Computed values

The (001) face of iron palladium [P4/nmm, #129] was studied in DFT-r2SCAN, where its γ_surf equals 1.54 J m⁻². The (011) face of perovskite IrO3Sr [Pnma, #62] was studied in DFT-r2SCAN, where its γ_surf equals 1.19 J m⁻². The (10-14) face of Ge5O14Tl8 [R-3c, #167] was studied in DFT-r2SCAN, where its γ_surf equals 0.27 J m⁻². The (110) face of Hf3Ni3Sb4 [I-43d, #220] (different surface termination, without spin polarization) was studied in DFT-r2SCAN (remark: may be polar), where its γ_surf equals 1.46 J m⁻². The (0001) face of CoFe4Ga2 [R-3m, #166] was studied in DFT-r2SCAN, where its γ_surf equals 1.65 J m⁻². Within r2SCAN+rVV10, the (100) face of Br5CsSn2 [I4/mcm, #140] is found to have a γ_surf of 0.24 J m⁻². Within r2SCAN+rVV10, the (110) surface of CdAl2SiAs4 [I-4] (remark: may be polar) is found to have a γ_surf of 0.89 J m⁻². Within DFT-r2SCAN, the (001) face of GeO32Sr23Zr4 [Cm, #8] is found to have a γ_surf of 0.64 J m⁻². The (100) face of GeLiNiSc [F-43m, #216] (treated as non-magnetic) was studied in r2SCAN+rVV10 (remark: may be polar), where its γ_surf equals 1.75 J m⁻². The (01-12) face of O2PZr2 [P-3m1, #164] was studied in DFT-r2SCAN, where its γ_surf equals 0.88 J m⁻². The (201) face of As8HgSi4Zn3 [P2221, #17] was studied in DFT-r2SCAN, where its γ_surf equals 0.70 J m⁻². The (011) face of Al2BaTe4 [Cccm, #66] was studied in r2SCAN+rVV10, where its γ_surf equals 0.31 J m⁻². Within DFT-r2SCAN, the (100) surface of MgCdSn2As4 [I-4] is found to have a γ_surf of 0.66 J m⁻². Within DFT-r2SCAN, the (111) face of AlOs2V [Fm-3m, #225] is found to have a γ_surf of 3.64 J m⁻². The (103) face of Ca4SiTe2 [I-42d, #122] was studied in DFT-r2SCAN, where its γ_surf equals 0.60 J m⁻². The (107) surface of BaSrCaH4Cl2 [P4/nmm] was studied in DFT-r2SCAN, where its γ_surf equals 0.46 J m⁻². The (110) face of LiN4PSiZn [I-4, #82] was studied in DFT-r2SCAN, where its γ_surf equals 2.59 J m⁻². The (210) face of antiperovskite OSnSr3 was studied in r2SCAN+rVV10, where its γ_surf equals 1.01 J m⁻². The (113) face of AlBeGa4Ir6 [P4mm, #99] was studied in DFT-r2SCAN, where its γ_surf equals 1.78 J m⁻². The (001) face of HfLi8Te12Th3 [C2, #5] was studied in DFT-r2SCAN, where its γ_surf equals 0.34 J m⁻². Within DFT-r2SCAN, the (001) face of BC16Ga15TiV47 [P1, #1] is found to have a γ_surf of 2.37 J m⁻². The (0001) face of Rh5Y [P6/mmm, #191] was studied in DFT-r2SCAN, where its γ_surf equals 2.11 J m⁻². Within r2SCAN+rVV10, the (210) face of Be2CuGaTe4 [Pmn21, #31] is found to have a γ_surf of 0.49 J m⁻². Within r2SCAN+rVV10, the (100) surface of Hg3CdSe4 [Pmn21] is found to have a γ_surf of 0.31 J m⁻².